Q: What does r2SCAN+rVV10 give for melt-quenched amorphous 29Ga₂O₃-45.2SnO₂-25.8ZnO (mol%) (remark: a learned potential made the glass)?
A: The clamped-ion relative permittivity is 4.08 and the static permittivity ε_s is 14.1.

Q: What does r2SCAN+rVV10 give for amorphous Sb36Te42Se22 (remark: a learned potential made the glass)?
A: The clamped-ion relative permittivity is 16.3 and the static permittivity ε_s is 45.2.